Computed values

ZrTiCo2Sb2 (#6) by r2SCAN => m_e*[010] 1.7 m_0, m_e* at 5° from a 1.7 m_0, electron mass 5° off the ab-plane normal 1.8 m_0
NaPuO(AsO4) (#15) by r2SCAN => conduction-band effective mass along c 1.8 m_0